Calculated properties

(110)-oriented LiCa<sub>4</sub>B<sub>3</sub>N<sub>6</sub> surface in Im-3m; r2SCAN meta-GGA (remark: may be polar); γ<sub>surf</sub>: 1.59 J m-2
(012)-oriented Hf<sub>2</sub>GaGe surface in P2<sub>1</sub>/m; r2SCAN meta-GGA; γ<sub>surf</sub>: 1.56 J m-2
BaGe<sub>2</sub>O<sub>5</sub> in Cmce; r2SCAN meta-GGA; elastic shear modulus: 63 GPa; Young modulus: 159 GPa
MgAl<sub>2</sub>Se<sub>4</sub> in R-3m, bromine incorporated on the selenium sublattice (Br<sub>Se</sub>); the study of a defect in HSE06 (with r2SCAN+rVV10's lattice and size correction); defect acceptor ionization energy E<sub>A</sub> − E<sub>V</sub> calculated with HSE06: 1.91 eV; deepest defect level from the nearest band edge (HSE06): 0.20 eV; Br donor level below the conduction band minimum (HSE06): 0.20 eV